When tetragonal Pt9Fe2Mn (space group P4/mmm, #123) is calculated with AM05, the magnetization M is 1.08 μB/atom.